crystal, space group, method, remark, formation energy [eV/atom]
CsRbGe2Cl6, P4/mmm, PW91, doubtful: it includes the strain energy of another functional's geometry, -1.37
InGa2SbBi2, "P3m1, No. 156", r²SCAN, -, -0.09